Calculated properties

DFT-PBE predicts that the (010) surface of GeSiO4 (space group Cmmm) (6.1 Å film) has an electron affinity of 5.91 eV.
TPSS gives the (11-20) face of gallium aluminum oxide GaAlO3 (space group R3m) (7.7 Å thick film) (remark: doubtful: it includes the strain energy of another functional's geometry) a surface energy of 1.44 J/m2.
DFT-PBEsol predicts that I incorporated on the Se sublattice (I_Se) in ordered Hg0.5Zn0.5S0.5Se0.5 (space group Pmm2) (site fraction 1/8) has a lattice constant a of 4.022 Å, a lattice constant b of 4.117 Å, a lattice constant c of 5.884 Å, a mean distance from the doped site to its 4 nearest neighbours of 2.896 Å and a change in volume per atom of 2.863 %.
DFT-PBEsol predicts that Heusler Ga2IrLi has an energy of formation of -0.50 eV/atom.
DFT-PBE predicts that Ta incorporated on the Hf sublattice (Ta_Hf) (site 1 of 2) in MoHf2SiC4 (space group P3m1) (site fraction 1/8) (remark: doubtful: it includes the strain energy of another functional's geometry) has a substitution energy of 0.39 eV.
DFT-r2SCAN gives N incorporated on the O sublattice (N_O) in hafnium oxide HfO2 (space group P42/nmc) (site fraction 1/16) a substitution energy of 5.70 eV.
PBE0@PBE predicts that Ba2HF3(11-20) (space group R3m) (6.6 Å thick film) has an electron affinity of 0.42 eV.
DFT-r2SCAN gives a neutral Si vacancy (V_Si) (site 5 of 8) in ordered Hf0.5Ti0.5TaSi4 (space group Pm) (calculated in a cell of 24 atoms) a mean outward shift of the defect site's first shell of neighbours of -0.076 Å and a largest shift of a host atom of 0.396 Å.
DFT-PBE predicts that a (110) film of Al (about 7 Å thick, with Fe for the outermost Al) has a density of states within about 0.2 eV of the Fermi level of 0.955 states/eV per atom, a spin polarisation near the Fermi level of -45.13 % and a largest spin moment on one atom of 1.326 μB.
DFT-PBE predicts that Zintl phase TlNa(001) (17.3 Å thick film) (remark: doubtful) has a density of states within about 0.2 eV of the Fermi level of 0.552 states/eV per atom.
DFT-PBE gives the (10-10) face of manganese niobium carbide MnNbC2 (space group P63/mmc) (7.3 Å thick film) (remark: doubtful: it includes the strain energy of another functional's geometry) a surface energy of 1.97 J/m2.
optB88-vdW predicts that the (11-20) surface of Zn5S4Se (space group R3m) (5.7 Å film) has an ionization energy of 6.23 eV.